Computed values

With r²SCAN-L, we obtain for Al3FeSc4 [P4/mmm, No. 123] a theoretical E_gap of 0.00 eV.

With GGA-PBEsol, we obtain for F7RbTl2 [Cmmm, No. 65] a ΔE_f of -2.06 eV per atom.

With r²SCAN, we obtain for the (0001) surface of Pd3AuSn2Sb6 [R-3] (11.3 Å film) a DOS within ~0.2 eV of E_F of 0.415 states/eV per atom.

With HSE, we obtain for Pb substituting for Al (site 2 of 5) in Al7AuLa2 [P4mm, No. 99] (1 in every 28 substituted) a DOS within ~0.4 eV of E_F of 0.333 states/eV per atom.

With GGA-PBEsol, we obtain for a neutral In-on-As antisite (site 7 of 7) in AlAs7In7P [Pmm2, No. 25] (32 atoms/cell) (remark: doubtful) a total magnetic moment per cell of 0.430 μB and a maximum atom-resolved spin moment of 0.061 μB.

With r²SCAN, we obtain for a neutral Ti vacancy defect in CuRh9Ti2 [P4/mmm, No. 123] (48 atoms/cell) a DOS within ~0.4 eV of E_F of 0.950 states/eV per atom.

With PET-MAD-S 1.6 (machine-learned potential), we obtain for Hf substituting for W in B4RuW [P-6m2, No. 187] (1 in every 4 substituted) a substitution energy of 0.73 eV.

Calculations on S substituting for P (8-fold site) in La2Cu2P3 [P-1] (1 in 12) with HSE yield a DOS within ~0.4 eV of E_F of 0.214 states/eV per atom.